Simulation summary

Br1 I1 Te1 Zr1 (R3m) by r2SCAN+D3(BJ) => computed minimum direct band gap 0.915 eV
F6 Ga1 Sn1 Tl1 (P3) by HSE06 => computed minimum direct band gap 5.493 eV
dolomite-type MgCdC2O6 (R-3) by HSE06 => computed minimum direct band gap 6.463 eV
C8H32N4O16P4 (I-4), at 4 GPa by PBEsol+D3 => computed minimum direct band gap 5.914 eV
C6H10N2O4 (Ibam), at 2 GPa by rVV10 => computed minimum direct band gap 1.439 eV
Pb4 Se2 Sn1 Te3 (I4mm) by mTASK => computed minimum direct band gap 0.827 eV
Ca1 Mg5 Se6 (C2/m), -0.8% biaxial strain in the (100) plane by HSE06 => computed minimum direct band gap 3.450 eV, hole eff. mass (directional harmonic avg.) 0.388 m₀, energy difference ΔE with respect to the unstrained lattice 1.161 meV/atom, avg. in-plane stress (+ = tension) -1.092 GPa
C6H10Cl4N4Pd (P-1) by HISS => computed minimum direct band gap 4.463 eV
Ag1 Hg2 In1 S2 Se2 (P1) by TM (remark: doubtful: the gap is so narrow that the bands may be crossed or inverted) => computed minimum direct band gap 0.044 eV
Ag4 Ge1 S6 Si1 (P1) by B1WC => computed minimum direct band gap 1.929 eV
La3 Nb1 O7 (Cmcm), +0.8% uniaxial strain along [010] by HSE06 => computed minimum direct band gap 4.625 eV, energy difference ΔE with respect to the unstrained lattice 0.344 meV/atom, σ (uniaxial, tension positive) 1.146 GPa
KNbO3 (Pm-3m) by DD-PBE0 => computed minimum direct band gap 3.431 eV, median of the optical transition energies 6.457 eV